Computed values

With AMSET without the carriers' screening of phonons (r2SCAN's bands fitted to HSE06's, with spin-orbit coupling), we obtain for indium sulfide (InS) (space group Pnnm, #58) (temperature: 300, bands: hse06, carriers: electrons, doping: 19) a Seebeck coefficient with 10¹⁹ electrons per cm³ at 300 K by AMSET of -216 μV/K, a peak power factor with electrons at 300 K by AMSET of 4.4 μW/(cm K²), a peak power factor with electrons at 300 K by AMSET along the best axis of 6.6 μW/(cm K²), a ratio of the best axis's peak power factor with electrons at 300 K by AMSET to the worst axis's at that doping of 2.5 and a peak figure of merit with electrons at 300 K for an assumed lattice of 0.12. Calculations on WRhPd intermetallic (space group Imm2, #44) with r²SCAN yield a net moment of 0.00 μB/atom. With r2SCAN+rVV10, we obtain for AgCuHgSnTe4 (space group I-4) a volume of 31.4 Å³/atom. Calculations on scandium platinum boride (ScPt3B) (space group Pma2, #28) with r²SCAN yield a volume of 14.8 Å³/atom.